First-principles data

At the GGA-PBEsol level, a (110) film of Ru4CuAl5 (about 9 Å thick ({310} on the underlying cubic axes), with Ni for the outermost Ru) shows a calculated energy gap of 0.00 eV. According to r²SCAN+SOC, the (11-20) surface of Mg4Ir2GeSi in P-6m2 (10.5 Å film) (remark: doubtful: it includes the strain energy of another functional's geometry) has a surface energy per unit area of 1.39 J/m². At the r²SCAN+SOC level, the (110) surface of Y<sub>5</sub>Pd<sub>4</sub>In in P4/mmm (7.4 Å thick) shows a work function of 3.38 eV. At the PBEsol0 level, a neutral V<sub>O</sub> center (site 6 of 8) in ordered Hf<sub>0.5</sub>Zr<sub>0.5</sub>GeO<sub>4</sub> in Pm (24-site supercell) shows a calculated largest E<sub>g</sub> near the Fermi energy of 3.718 eV and a calculated highest occupied to lowest unoccupied eigenvalue gap of 3.718 eV. According to LDA, Ba2AuSb in P4/mmm has a ΔH<sub>f</sub> of -0.85 eV/atom. According to DSH, K3NaP2O6F2 in P-3m1 has a calculated largest E<sub>g</sub> near the Fermi energy of 9.617 eV and a calculated highest occupied to lowest unoccupied eigenvalue gap of 9.617 eV. At the r²SCAN+D3(BJ)-ATM level, a F-for-O substitution (site 3 of 3) in barium lanthanum ruthenium oxide Ba2LaRuO6 in P-1 (1 out of 24) (remark: not the ground state) shows a M<sub>tot</sub> per cell of 11 Bohr magnetons and a max. atomic spin moment m<sub>s</sub> of 1.724 Bohr magnetons. According to HSE06, a neutral V<sub>Zn</sub> center in Ti<sub>2</sub>Pt<sub>2</sub>NiCuZn<sub>2</sub> in P-4m2 (32-site supercell) has a density of states N(E) averaged over approximately E<sub>F</sub> ± 0.4 eV of 0.536 states/eV per atom. According to r²SCAN+D3(BJ), MnP-type WP in Pnma has a density of states N(E) averaged over approximately E<sub>F</sub> ± 0.4 eV of 0.413 states/eV per atom. At the HSE06 level, P substituting for S (site 3 of 5) in Cd5ZnS5Te in Cm (1 in 15) shows a calculated largest E<sub>g</sub> near the Fermi energy of 1.354 eV and a calculated highest occupied to lowest unoccupied eigenvalue gap of 0.000 eV. According to GGA-PBEsol, a thin film exposing the (010) face of MgLa<sub>2</sub>IrO<sub>6</sub> (about 8 Å thick, with selenium in place of the outermost oxygen) has a work function of 4.72 eV. At the GGA-PBEsol level, the (110) surface of HfZrBi in I4mm (5.3 Å film) (remark: doubtful) shows a density of states N(E) averaged over approximately E<sub>F</sub> ± 0.2 eV of 1.108 states/eV per atom. At the r²SCAN level, the (001) surface of Y<sub>2</sub>Ge<sub>3</sub> in Immm (4.2 Å thick) shows a density of states N(E) averaged over approximately E<sub>F</sub> ± 0.2 eV of 1.027 states/eV per atom. According to r²SCAN, the (110) surface of Cs2Rh2NiS4 in Fmmm (7.6 Å film) has a work function of 3.64 eV. According to HSE06, a neutral V<sub>Sr</sub> center in Ba<sub>3</sub>Sr<sub>2</sub>Al<sub>5</sub>Sn in P-6m2 (33-atom cell, μ<sub>i</sub> = μ<sub>i</sub>(pure element)) (remark: doubtful: it includes the strain energy of another functional's geometry) has a defect formation energy of 1.36 eV. At the HSE06 level, Ti substituting for In in PdIn in Pm-3m (1 in 16) shows a density of states N(E) averaged over approximately E<sub>F</sub> ± 0.4 eV of 0.353 states/eV per atom. At the SOGGA level, the (110) surface of TiNb in P4/mmm (9.7 Å thick) shows a work function of 4.73 eV. According to AM05, the (100) surface of ScZrS in P4/nmm (9.0 Å thick) has a density of states N(E) averaged over approximately E<sub>F</sub> ± 0.2 eV of 0.930 states/eV per atom. According to rVV10, a sheet of LiH2N in C2/c (3 layers) has an energy of cleavage of 0.25 J/m². At the HSE06 level, the (100) surface of BaPd<sub>5</sub>Ga<sub>2</sub> in Immm (9.9 Å thick) shows a calculated energy gap of 0.00 eV. At the r²SCAN level, a Sn<sub>Ge</sub> center (7-fold site) in ZrNi<sub>2</sub>Ge<sub>3</sub> in I4/mmm (1 out of 12) shows a cell length a of 3.955 Å, a lattice parameter c of 23.99 Å, a ⟨d<sub>NN</sub>⟩ (dopant site, 7-fold coordination) of 2.670 Å and a volume change per atom of 2.270 %. At the HSEsol+SOC level, the (11-20) surface of TaW<sub>2</sub>MoN<sub>4</sub> in P-6m2 (4.3 Å thick) shows a calculated energy gap of 0.00 eV. At the GGA-PBEsol level, a neutral V<sub>Au</sub> center (site 1 of 3) in MnAu<sub>5</sub>Zn<sub>2</sub> in Pbam (32-site supercell) shows a density of states N(E) averaged over approximately E<sub>F</sub> ± 0.4 eV of 0.395 states/eV per atom, a spin polarisation near the Fermi level of -18.64 %, a M<sub>tot</sub> per cell of 15.67 Bohr magnetons and a max. atomic spin moment m<sub>s</sub> of 3.878 Bohr magnetons. According to HSE06, a neutral Pd interstitial in LuPd2Si2 in I4/mmm (25-atom cell, from the pure elements) (remark: doubtful: it includes the strain energy of another functional's geometry) has a defect formation energy of 1.27 eV.